Simulation summary

Calculations on a Ca(Zr) center in hafnium zirconate (HfZrO4) [Cmmm] (chemical potentials referenced to the elemental phases) with hybrid DFT (HSE06) (remark: a hybrid suits this metal reservoir poorly; not checked against measurements) yield a ΔH_f (E_F = E_VBM + E_g/2) of 3.43 eV, a most stable charge state with the Fermi level at midgap of -2 e, a formation energy E_f of the defect with charge +1 for a Fermi level at the top of the valence band of 6.78 eV and a formation energy E_f of the defect with charge -2 for a Fermi level at the top of the valence band of 8.79 eV.
Calculations on WSSe (S-W-Se upward) atop WSSe (Se-W-S upward), AbA AbA stacked (biaxially strained by -2%, stacking written from the bottom layer up, anion sites capitalized) with rev-vdW-DF2 (remark: not checked against measurements; sensitive to the choice of valence shells) yield a relative energy with respect to AbA BcB stacking of 69.81 meV per unit cell and a vdW gap d_vdW (atomic plane to atomic plane) of 3.628 angstrom.
With transition-state theory with Eckart tunneling on ωB97M-V//ωB97X-D3(BJ), we obtain for the gas-phase silylation Cu(hfac)(cod) + SiH4 → Cu(SiH3)(cod) + Hhfac (Hhfac: hexafluoroacetylacetone (enol), cod: 1,5-cyclooctadiene, hfac: hexafluoroacetylacetonate) (remark: not checked against measurements) a base-10 logarithm of the limiting high-pressure rate constant k_∞ in cm³ molecule⁻¹ s⁻¹ at 100 °C of -30.8, a base-10 logarithm of the limiting high-pressure rate constant k_∞ in cm³ molecule⁻¹ s⁻¹ at 200 °C of -27.1, a base-10 logarithm of the limiting high-pressure rate constant k_∞ in cm³ molecule⁻¹ s⁻¹ at 300 °C of -24.6 and a base-10 logarithm of the limiting high-pressure rate constant k_∞ in cm³ molecule⁻¹ s⁻¹ at 400 °C of -22.9.
Calculations on dissolved Ga in MoC [P-6m2] (rich limits set by the pure elements or spontaneous vacancies, ignoring other compounds) with optB86b-vdW on r2SCAN geometries (remark: the same calculation in r2SCAN missed its lab check) yield an activation energy for C-vacancy-mediated diffusion at equilibrium under Mo-rich conditions, referenced to the most stable site of 3.76 eV and an activation energy for C-vacancy-mediated diffusion at equilibrium under C-rich conditions, referenced to the most stable site of 5.11 eV.
With ωB97M-V//r2SCAN+rVV10, we obtain for the reaction O-H* + O-GeCl3* → (O)2GeCl2* + HCl (later ligand exchange; following O-H* + GeCl4 → O-GeCl3* + HCl; the grafted Ge is bonded to one O of the surface) on amorphous SiO2 surface bearing 4.1 OH groups per nm² (periodic surface cell, 1.45 nm²) (remark: not checked against measurements; one patch of a glass that a learned potential made) a ΔE_rxn (separated products) of 0.70 eV, a reaction energy including product desorption, at the best site found of 0.57 eV, a surface reaction energy excluding product desorption of 0.43 eV and an energy of desorption of the gaseous product of 0.27 eV.
Calculations on cubic zinc-blende ZnS with 41.7% of the cations substituted by Mg (fully relaxed, single Zn28Mg20S48 SQS) with DFT (r2SCAN) (remark: not checked against measurements) yield a ΔE relative to wurtzite of 2.5 meV per formula unit.
With DFT (r2SCAN), we obtain for diffusion of Au along the Σ11 (113)[1-10] symmetric tilt GB in fcc Ir (remark: this method missed its lab check) a migration energy of the Au–vacancy pair on Ir sites along [1-10] of 1.70 eV and a migration energy of the Au–vacancy pair on Ir sites along [33-2] of 2.67 eV.
With transition-state theory on HSE06-D3(BJ)//r2SCAN+rVV10, we obtain for the etch step (*Ge)GeHCl2 + HCl(g) → *GeH + GeHCl3(g) (HCl breaking the last Ge-Ge back bond) on Ge(111) surface with each topmost Ge atom bonded to one H atom (supercell cross-section 1.25 nm²) (remark: r2SCAN+rVV10 missed its lab check on barriers; a lower path may exist) a log₁₀ of the barrier-crossing rate (s⁻¹ per free site) from the gas phase at 25 °C and 1 Torr of -26.2, a log₁₀ of the barrier-crossing rate (s⁻¹ per free site) from the gas phase at 250 °C and 1 Torr of -13.7, a log₁₀ of the barrier-crossing rate (s⁻¹ per free site) from the gas phase at 600 °C and 1 Torr of -6.9, a log base 10 of the per-second reaction rate constant of the adsorbed species at 25 °C of -22.0, a log base 10 of the per-second reaction rate constant of the adsorbed species at 250 °C of -7.9 and a log base 10 of the per-second reaction rate constant of the adsorbed species at 600 °C of -0.4.
Calculations on a reconstructed, initially clean β-Si3N4(0001) surface with 18.7 adsorbed H atoms per nm² (1.50 nm^2 surface supercell) with rev-vdW-DF2//r2SCAN+rVV10 (remark: a rebuilt layer, which a real surface needn't reach) yield a modification-induced vacuum level shift, measured against the potential deep inside the slab of -1.27 eV.
Calculations on a Sn(Zn) center in zinc monoselenide (ZnSe) (net spin moment: 1 μB for charge +1, 0 μB for charge 0) with DFT (r2SCAN) yield a mass-weighted structural difference ΔQ = (Σ m_i ΔR_i²)^½ between charge states +1 and 0 of 2.95 amu^½ Å and a ΔR_max between charge states +1 and 0 of 0.15 angstrom.
With r2SCAN-D4/SMD//B3LYP-D4, we obtain for the aqueous cleavage of the Si-N bond of Si(CH3)(NH2)2-NHSiH3 (a cluster model of SiCN) by HF with HCl (3 further explicit waters, etchant at 1 mol/L, its parts already together, associative path) (remark: this method missed its lab check; probably overstates the barrier, as another protonated group would leave first; ωB97M-V's Si-N barriers are far below those from measured etch rates) a free energy of activation ΔG_act (25 °C, max. rise from reactants or any prior minimum) of 46.2 kJ/mol and a decadic logarithm of the Eyring–Polanyi rate per bond in s⁻¹ at 25 °C with the pre-formed etchant complex at 1 mol dm⁻³ of 4.7.
With LAK + Landauer transport, we obtain for Mg at the Σ3 (112)[1-10] symmetric tilt grain boundary in fcc Rh (substituting for Rh, 1.41 solute atoms per nm²) (remark: the same calculation in r2SCAN missed its lab check on pure metals' clean boundaries; may not be converged) an increase in resistance-area product over the clean boundary of 0.039 fΩ m², a resistance-area product of 0.387 fΩ m², a ⟨R⟩, average electron reflection probability of 47.4 % and a Landauer conductance divided by cross-sectional area of 1.226 ×10¹⁵ S/m².
With hybrid DFT (HSE06), we obtain for a Si dangling bond (backed by two Si and one Ge) with added O near the interface of SiO2 on Si0.5Ge0.5(001) strained to Si (Si0.5Ge0.5 side of interface 2, d = 0.8 Å) (remark: one site in one model; the passivant also bonds to other atoms) an integrated spin density in charge state -1 of 0.00 μ_B, an O–Si bond length, the shortest bond of the O atom, in charge state -1 of 1.598 angstrom and a net atomic charge on the O atom from IAO population analysis, charge state -1 of -0.90 e.
With transition-state theory with Eckart tunneling on ωB97M-V//ωB97X-D3(BJ), we obtain for the gas-phase protolysis Mo((CH3)3CN)2(N(CH3)2)2 + CH3OH → Mo((CH3)3CN)2(N(CH3)2)(CH3O) + HN(CH3)2 (remark: this method missed its lab check on rates) a log10(k_∞/k_coll) at 100 °C of -7.3, a log10(k_∞/k_coll) at 200 °C of -7.2, a log10(k_∞/k_coll) at 300 °C of -7.1 and a log10(k_∞/k_coll) at 400 °C of -6.9.
Calculations on a Zn atom (bonded to 4 O; 3.35 Å from the defect) at an O vacancy with one H 2.5 Å away (charge -1; as H on metal; the missing O was bonded to 1 Ga and 2 Zn; the metals nearest to the vacant site are Zn at 1.3 Å, Ga at 1.7 Å, Ga at 2.8 Å, Zn at 2.9 Å and Zn at 3.4 Å) in amorphous In-Ga-Zn oxide (In:Ga:Zn = 1:3:6) with HSE06 on r2SCAN geometries (remark: such values missed their lab check; a learned potential made the glass; metals trap two of the electrons, and in HSE06 such forms are almost never as stable as charge +1) yield a ⁶⁷Zn quadrupole coupling constant (C_Q) of 21.6 MHz.
With DFT (r2SCAN), we obtain for a near-interface O interstitial at Al2O3 on Al0.25Ga0.75N(0001) (3.8 Angstrom into the amorphous Al2O3 layer from interface 1, the Ga-face (0001) Al0.25Ga0.75N/Al2O3 interface, 0 state bonded to 2 Al + 1 O, -2 state bonded to 3 Al) (remark: one site in one model; the same calculation in HSE06 missed its lab check) a Hubbard U of the defect level, U_eff, with q = -1 as the middle charge state of 0.07 eV.